Computed values

Q: What does golden-rule ionisation rates on PBE orbitals with energies matched to HSE06 give for a 0.7 µm Al3InAsP3 film with a doping density of 1 × 10^15 cm^-3?
A: The electrons' ionisation threshold is 3.86 eV.

Task: estimate the golden-rule ionisation rates on PBE orbitals with energies matched to HSE06 result for a 0.68 µm AlInP2 film with a doping density of 1 × 10^15 cm^-3.
Answer: electrons' ionisation threshold 3.73 eV

Task: estimate the golden-rule ionisation rates on PBE orbitals with energies matched to HSE06 result for a 1.65 µm Al3GaAs4 film with a doping density of 1 × 10^15 cm^-3.
Answer: electrons' ionisation threshold 3.50 eV

Q: What does golden-rule ionisation rates on PBE orbitals with energies matched to HSE06 give for 1.55 µm of Al3GaSb4, doped to 1e15 cm⁻³?
A: The electrons' ionisation threshold is 2.88 eV.